Simulation summary

HSE06 run on Y2Se3 (R-3c), (10-11) surface, 8.8 Å film finished: electron affinity = 4.20 eV